Simulation summary

Task: estimate the r2SCAN+U result for the (011) surface of LuCu6Ta7O22 (P2/c) (remark: may be polar).
Answer: surface energy 1.15 J/m²

Q: What does r2SCAN meta-GGA give for a (10-11)-oriented surface of ordered Ge0.5Si0.5B19As19 (P3, #143) (remark: may be polar)?
A: The surface energy is 1.73 J/m².